Q: What does PET-OMat-S (machine-learned potential) give for Cs1 Ni1 S2 in Immm?
A: The energy of formation is -0.64 eV/atom.